First-principles data

Crystal; Symmetry; Method; Remark; Energy of mixing from Cu2CdSnTe4 and Cu2HgSnTe4 in the I-42m structure [meV/atom]
ordered Cu₂Cd₀.₅Hg₀.₅SnTe₄; Amm2; vdW-DF-cx; doubtful: it includes the strain energy of another functional's geometry; 0.030